First-principles data

At the TASK level, interstitial hydrogen near the interface of a HfO2 layer on Ga-terminated GaAs(001) (5.4 Å into the GaAs from interface 2, the lower cation-terminated (001) face of GaAs against HfO2, bonded to 1 As + 1 Ga at charge +1, bonded to 1 Ga at charge -1) (remark: one site in one model; shallow levels aren't counted; its depth differs with its charge) shows a stable charge with the Fermi level at the VBM of GaAs of 1 e and a stable charge with the Fermi level at the CBM of GaAs of -1 e.